r²SCAN+rVV10 predicts that the ligand transfer O* + Hhfac → O-H* + hfac*, which hands hfac to a top Mg atom (originally bonded to 5 O) on bare MgO(100) surface (lateral cell area of 1.41 nm²) has a new O–Mg bond length in the product of 2.24 angstrom and a new H–O bond length in the product of 0.98 angstrom.